First-principles data

Formula	Functional	Depth of the first electron [eV]	Relaxation energy of the first electron [eV]	Optical depth of the first electron [eV]	Correlation energy U [eV]	Binding energy [eV]
HfO2 with an O vacancy on a threefold site next to Sn (Δμ(O) = −2 eV)	VASP (PBEsol, Makov-Payne)	1.80	1.35	3.15	-0.512	0.393